Computed values

When B on Hf's site in monoclinic HfO2 (space group P21/c) (charge +3, B relaxed off the site, like an interstitial beside a vacancy) is calculated with r2SCAN, the displacement of B from the lattice site is 1.27 Å.

When the reaction Si-O + HCl → Si-Cl + H-O of one molecule with one Si-O bond in amorphous SiO_x network with stoichiometry x = 1.75 (represented by Si40O70) (at one Si–O bond (1.65 Å) chosen for its low-lying transition state, where the attacked Si has 3 O and 1 Si neighbors and the leaving O has 2 Si neighbors and a bond angle of 146°) is calculated with PBE0-D3(BJ) on r2SCAN+rVV10 geometries (remark: barely checked against measurements; the glass is a bond-switching model; probably about 0.2 eV too low, to judge by coupled cluster on molecules), the transition-state energy (relative to the free gas and the empty glass) is 0.88 eV and the activation barrier (from the molecule's lowest state beside the bond) is 1.34 eV.

We ran ωB97M-V//ωB97X-D3(BJ) on the gas-phase dissociation Ti(OMe)4(SMe2)⁺ → Ti(OMe)4⁺ + Me2S (remark: not checked against measurements) and found that its dissociation energy at 0 K is 1.51 eV.

When the in-layer Co interstitial in free-standing InSe monolayer is calculated with HSE06 (remark: a hybrid suits the metal reservoir poorly; not checked against measurements), the formation energy when neutral (from hcp Co) is 1.55 eV.

When an O atom (bonded to 2 In, 1 Ga and 1 Zn; 2.96 Å from the defect) at interstitial H (charge +1; as a hydroxyl; nearest metals In at 2.5 Å, In at 2.6 Å, In at 2.8 Å, In at 2.9 Å and Ga at 3.1 Å) in amorphous In-Ga-Zn oxide (In:Ga:Zn = 2:3:1) is calculated with r2SCAN (remark: such values missed their lab check; a learned potential made the glass), the quadrupole coupling C_Q of ¹⁷O is -1.28 MHz and the field-gradient asymmetry η is 0.40.

When an O atom (bonded to 3 Ga; 2.81 Å from the defect) at interstitial H (charge -1; as H on metal; nearest metals Ga at 1.5 Å, Ga at 2.5 Å, Ga at 2.8 Å, Ga at 2.9 Å and Ga at 2.9 Å) in amorphous Ga-Zn oxide (Ga:Zn = 5:1) is calculated with HSE06 on r2SCAN geometries (remark: such values missed their lab check; a learned potential made the glass; usually not the lowest form at this charge; includes a lasting rearrangement of the glass), the quadrupole coupling C_Q of ¹⁷O is 5.90 MHz.

We ran HSE06 on r2SCAN geometries on an In atom (bonded to 5 O and 1 H; to 6 O without the defect; 2.26 Å from the defect) at an O vacancy holding two H (charge +2; as one H on metal and a hydroxyl; the missing O was bonded to 4 In; nearest metals In at 2.1 Å, In at 2.3 Å, In at 2.3 Å, In at 2.7 Å and Zn at 3.7 Å) in amorphous In-Zn-O with In:Zn = 2:1 (remark: such values missed their lab check, which had only other elements; a learned potential made the glass) and found that its quadrupole coupling C_Q of ¹¹⁵In is 282 MHz.

We ran HSE06 on r2SCAN geometries on interstitial cobalt atom at a 90° Shockley partial dislocation in germanium (Ge) (space group Fd-3m) (Burgers vector 1/6⟨112⟩, line along ⟨110⟩, glide plane (111), core structure: glide set, with the double-period reconstruction, one defect per 16.1 Å of line) (remark: not checked against measurements; an electronic state is unsure) and found that its most stable charge state (at the core, Fermi level at mid-gap) is -1 e, its most stable charge state (in the bulk, Fermi level at mid-gap) is 1 e and its transition level above the bulk valence band (+1/-1, at the core) is 0.31 eV.

When a Ga atom (bonded to 5 O at 1.85 to 2.16 Å) in In-Ga-Zn oxide (amorphous, 1:3:2 metal atomic ratio) (defect-free quenched configuration #8) is calculated with r2SCAN (remark: such values missed their lab check; a learned potential made the glass), the quadrupole coupling C_Q of ⁷¹Ga is 16.5 MHz and the field-gradient asymmetry η is 0.66.

When GaN (P63mc) with Ca on 6.25% of the Ga sites (2.7×10²¹ cm⁻³) (periodic array of neutral dopants, at the undoped r2SCAN lattice, no spin-orbit coupling) is calculated with LAK on r2SCAN geometries (remark: not checked against measurements; one dopant per cell can't show mixed charge states), the number of free carriers per dopant in the host's bands is 0.00.

When the reaction Mg(C5H5)2(g) → MgC5H5* + C5H5* (dissociative adsorption; MgC5H5 goes to the Al atom and C5H5 to the N atom) at two top atoms that face each other across a trough (bare Al and bare N) on unpassivated clean AlN(10-10) surface (1.23 nm² surface cell) is calculated with ωB97M-V//r2SCAN+rVV10 (remark: not checked against measurements), the adsorption energy before reaction (negative if bound) is -3.60 eV.

When the reaction Si-O + CH3OH → Si-OCH3 + H-O of one molecule with one Si-O bond in phosphorus-doped oxide (PSG) with 1 P per 8 Si (Si32P4O74 cell) (for cleavage of one 1.63 Å bond chosen for its low transition- and final-state energies, with attack on Si bound to 4 O and the leaving O bridging 2 Si at 126°) is calculated with r2SCAN+rVV10 (remark: barely checked against measurements; the glass is a bond-switching model; probably about 0.2 eV too low, to judge by coupled cluster on molecules), the transition-state energy (relative to the free gas and the empty glass) is 0.21 eV and the activation barrier (from the molecule's lowest state beside the bond) is 0.71 eV.

When gaseous TiCl3(NC4H8) (name: trichloro(pyrrolidino)titanium) is calculated with binary-encounter-Bethe (BEB) theory on G0W0 levels//ωB97X-D3(BJ) (remark: not checked against measurements), the electron-impact ionization rate coefficient (Maxwellian electrons, kT = 2 eV) is 5.1e-16 m³/s, the electron-impact ionization rate coefficient (Maxwellian electrons, kT = 3 eV) is 4.8e-15 m³/s, the electron-impact ionization rate coefficient (Maxwellian electrons, kT = 5 eV) is 3.4e-14 m³/s and the electron-impact ionization rate coefficient (Maxwellian electrons, kT = 10 eV) is 1.8e-13 m³/s.

We ran PBEsol on HSE06 geometries on Ge on La's site next to Si on La's site in hexagonal La2O3 (space group P-3m1) (charge +1, spin 1/2, about C1 symmetry, nucleus: La with 7 O at 2.31 to 3.01 Å, 4.88 Å from the atom with the most spin) (remark: this charge is never the stable one) and found that its net spin on the atom (in its Voronoi cell) is 0.006 electrons.

When an O atom (bonded to 3 In and 1 Zn; to 5 In without the defect; 2.31 Å from the defect) at an O vacancy (charge +2; the missing O was bonded to 3 In and 1 Zn; nearest metals Zn at 1.3 Å, In at 2.3 Å, In at 2.4 Å, In at 2.9 Å and Zn at 3.2 Å) in amorphous In-Zn-O with In:Zn = 5:1 is calculated with LAK on r2SCAN geometries (remark: such values missed their lab check; a learned potential made the glass; includes a lasting rearrangement of the glass), the quadrupole coupling C_Q of ¹⁷O is 3.34 MHz.

We ran HISS on interstitial O near the interface of HfO2 on Si(001) (7.8 Å into the Si from interface 2, the lower (001) face of Si against HfO2, bonded to 2 Si at charge 0) (remark: one site in one model; shallow levels aren't counted) and found that its stable charge across the gap of Si is 0.00 e.

We ran PBE0-D3(BJ)//ωB97X-D3(BJ) on gas-phase silyl group transfer between NiCl2 and Si2Cl6 producing Ni(SiCl3)Cl and SiCl4 (remark: not checked against measurements; an atom bridges the metal and another atom in the product) and found that its reaction enthalpy at 298 K is 20.2 kJ/mol.

When an ordered monolayer of the alcohol C4H10O (R-OH → RO* + ½ H2, R = butyl) on pristine (100) face of TiN is calculated with BEEF-vdW on rev-vdW-DF2 geometries (remark: this kind of calculation missed its lab check), the packing density with the lowest energy per molecule (out of 3.2, 3.74 and 4.48) is 3.20 molecules/nm².

When platinum dialuminide (PtAl2) (space group Fm-3m) (fluorite structure, [111] tension superimposed on a constant hydrostatic tension of 2 GPa, other stress components relaxed, stress and strain relative to the hydrostatic state) is calculated with r2SCAN, the true tensile stress (at 1% tensile strain) is 1.33 GPa, the true tensile stress (at 2.5% tensile strain) is 3.10 GPa, the true tensile stress (at 5% tensile strain) is 6.06 GPa, the true tensile stress (at 7.5% tensile strain) is 8.70 GPa, the true tensile stress (at 10% tensile strain) is 10.8 GPa and the true tensile stress (at 12.5% tensile strain) is 12.2 GPa.

When the abstraction Al(CH3CH(CH3)O)(CH3)2 + Cl → Al(CH3CH(CH2)O)(CH3)2 + HCl in the gas phase is calculated with collision-limit rate theory on PBE0-D3(BJ)//ωB97X-D3(BJ) (remark: no saddle was found, and the real rate may be far lower; the pair may be trapped as a complex), the log10 of an upper bound on the rate constant in cm³ molecule⁻¹ s⁻¹ (100 °C, high-pressure limit) is -9.4, the log10 of an upper bound on the rate constant in cm³ molecule⁻¹ s⁻¹ (200 °C, high-pressure limit) is -9.3, the log10 of an upper bound on the rate constant in cm³ molecule⁻¹ s⁻¹ (300 °C, high-pressure limit) is -9.3 and the log10 of an upper bound on the rate constant in cm³ molecule⁻¹ s⁻¹ (400 °C, high-pressure limit) is -9.2.

We ran r2SCAN ΔSCF on a Zn atom (neighbours O at 1.85, 1.90 and 1.92 Å; nearest metal Zn at 3.07 Å; 2.31 Å from the defect) at an O vacancy (charge +2; the missing O was bonded to 1 Ga and 3 Zn; nearest metals Zn at 2.3 Å, Zn at 2.5 Å, Zn at 2.6 Å, Ga at 2.8 Å and Zn at 3.2 Å) in In-Ga-Zn oxide (amorphous, 1:3:6 metal atomic ratio) (remark: not checked against measurements; a learned potential made the glass; includes a lasting rearrangement of the glass; without the cell's charged background, about 0.2 eV higher per unit of positive charge) and found that its core-level Zn 2p binding-energy shift (relative to its element's mean in the defect-free film) is 0.88 eV.

When the Si-Si pair (Si_{Hf}–Si_{Hf}) in hafnium zirconate (HfZrO4) (space group Pc) (polar orthorhombic phase, Hf and Zr in alternate (001) planes, charge 0, C1 symmetry, local vibrational mode: the 2nd highest of 3 found about its light atoms, mainly a stretch of O-Si) is calculated with r2SCAN (remark: its lab check passed, but had no case like this; may lie within the host's longitudinal optical band), the harmonic wavenumber is 795 cm-1, the harmonic wavenumber (96-site cell, one k-point) is 815 cm-1 and the harmonic wavenumber (³⁰Si in place of ²⁸Si at both of the defect's Si) is 793 cm-1.

When an isolated iridium adatom supported on monolayer hexagonal BN is calculated with transition-state theory on r2SCAN+rVV10 (remark: this method missed its lab check on barriers; the search for paths was incomplete; functionals disagree on its spin; only a scale, as the barrier is under 3 kT), the rate per path of hopping in the easiest direction (400 °C) is 1.5e+11 s⁻¹.

When the band of the bend of OH bonded to Ga and In (the 3rd highest in wavenumber of 3 such; 2 modes per cell) at the reacting site before the step O-H* + AlMe3 → O-AlMe2* + CH4 on amorphous InGaZnO4 surface with 6.9 OH groups per nm² (cell area 1.2 nm²) is calculated with r2SCAN+rVV10 (remark: not checked against measurements; one small patch, and a learned potential made the glass), the infrared intensity (per cell, field normal to the surface) is 9.9 km/mol.